HSE06 ΔSCF on r2SCAN+rVV10 geometries predicts that an I atom (bonded to Hf, and to Ti of the surface; one of 3 alike) of intact adsorbed HfI4 on surface-hydroxylated anatase TiO2(001) (4.7 OH_t/nm²) (0.78 nm⁻² coverage) (remark: its lab check passed, but had no case like this; the real surface's full reconstruction is left out) has an I 3d5/2 core-level binding energy (CLBE, from the surface's pre-adsorption vacuum level, aligned to one measured peak) of 624.82 eV.
RPBE ΔSCF on r2SCAN+rVV10 geometries predicts that an I atom (bonded to H, and to Ir of the surface) of intact adsorbed HI on adsorbate-free Ir(111) (0.98 nm⁻² coverage) (remark: its lab check passed, but had no case like this; at best metastable, as a reacted form is lower) has an I 3d5/2 BE (vs. EF, one-point calibration to experiment) of 620.72 eV.